DFT results

r²SCAN with HSE06 band edges gives a Sc/AlGaAs2(110) Schottky contact (remark: this method failed a lab check: a barrier's change between two contacts on one III–V crystal; this method failed a lab check: a barrier's change between two nitrides or other such compounds on Si or Ge) an electron barrier of 0.60 eV and a hole barrier of 1.14 eV.
r²SCAN+rVV10 predicts that P-62m CaAgAs(0001) on I41/amd CaCrO4(100) has a work of separation of 1.10 J/m², a shortest distance across of 2.24 Å and an interface dipole of -2.52 eV.
r²SCAN with hybrid band edges predicts that amorphous Si2Ta2O9 on Ge (remark: a learned potential made the glass; this method failed its lab check) has an electron barrier of 1.93 eV and a hole barrier of 4.209 eV.
HSE06 + spin-orbit coupling predicts that the junction between Ga0.3125Al0.6875N and Ga0.0625Al0.9375N, strained to AlN (0001) (remark: this method failed a lab check: barrier for holes) has a hole barrier from the first layer into the second of 0.252 eV.